Calculated properties

| Crystal | Symmetry | Method | Remark | Result |
|---|---|---|---|---|
| Ba₂InO₃Br | P4/nmm, tetragonal | r²SCAN | - | C13 33.58 GPa; C33 58.59 GPa; C44 30.97 GPa; Poisson's ratio (Voigt–Reuss–Hill average) 0.258; longitudinal sound speed in the polycrystalline material 4.077 km/s; polycrystalline transverse sound velocity 2.328 km/s |
| Fe₂VCSn | P4/mmm, tetragonal | PBEsol | not the ground state | C13 80.55 GPa; C33 417.9 GPa; C44 83.51 GPa; largest atomic spin magnetic moment 1.330 μB; Poisson's ratio (Voigt–Reuss–Hill average) 0.247; longitudinal sound speed in the polycrystalline material 6.011 km/s |
| BiInF₆ | R3̄, rhombohedral | LDA | - | C13 55.79 GPa; C33 80.35 GPa; C44 19.80 GPa; Poisson's ratio (Voigt–Reuss–Hill average) 0.401; longitudinal sound speed in the polycrystalline material 3.590 km/s; polycrystalline transverse sound velocity 1.457 km/s |
| Co₂Ni₂GeSi | P4mm, tetragonal | PBEsol | - | C13 160.3 GPa; C33 346.2 GPa; C44 39.70 GPa; largest atomic spin magnetic moment 0.389 μB; Poisson's ratio (Voigt–Reuss–Hill average) 0.387 |
| ZnSc₂O | R3̄m, rhombohedral | PBEsol | - | C13 68.72 GPa; C33 177.2 GPa; C44 67.49 GPa; Poisson's ratio (Voigt–Reuss–Hill average) 0.259; longitudinal sound speed in the polycrystalline material 6.326 km/s; polycrystalline transverse sound velocity 3.606 km/s |
| Ga7AlS8 | P3m1 | r2SCAN+D3(BJ) | - | C13 9.64 GPa; C33 35.87 GPa; C44 9.75 GPa; Poisson's ratio (Voigt–Reuss–Hill average) 0.239 |
| Mg₃Zn₅S₆Te₂ | P3m1, trigonal | PBEsol | - | C13 38.44 GPa; C33 105.5 GPa; C44 17.98 GPa; Poisson's ratio (Voigt–Reuss–Hill average) 0.331; longitudinal sound speed in the polycrystalline material 4.841 km/s; polycrystalline transverse sound velocity 2.432 km/s |
| NiAs-type IrSn | P6₃/mmc, hexagonal | PBEsol | - | C13 141.0 GPa; C33 311.3 GPa; C44 108.2 GPa; Poisson's ratio (Voigt–Reuss–Hill average) 0.346; longitudinal sound speed in the polycrystalline material 4.342 km/s; polycrystalline transverse sound velocity 2.104 km/s |
| Fe₇Ni₂ | P3̄m1, trigonal | r²SCAN | - | C13 96.79 GPa; C33 321.2 GPa; C44 78.79 GPa; largest atomic spin magnetic moment 3.020 μB; orbital moment of the most magnetic element 0.048 μB; Poisson's ratio (Voigt–Reuss–Hill average) 0.291 |
| Cd4BeS5 | I-4m2 | PBEsol | - | C13 59.56 GPa; C33 93.67 GPa; C44 28.17 GPa; Poisson's ratio (Voigt–Reuss–Hill average) 0.356; longitudinal sound speed in the polycrystalline material 4.549 km/s; polycrystalline transverse sound velocity 2.152 km/s |
| Fe₃Co₄Si | I4/mmm, tetragonal | HSE06 | - | C13 139.2 GPa; C33 315.5 GPa; C44 154.4 GPa; largest atomic spin magnetic moment 3.344 μB; Poisson's ratio (Voigt–Reuss–Hill average) 0.241; longitudinal sound speed in the polycrystalline material 6.821 km/s |
| Mg₄S₂SeTe | P4̄m2, tetragonal | r²SCAN | - | C13 44.44 GPa; C33 60.39 GPa; C44 25.35 GPa; Poisson's ratio (Voigt–Reuss–Hill average) 0.343; longitudinal sound speed in the polycrystalline material 5.053 km/s; polycrystalline transverse sound velocity 2.471 km/s |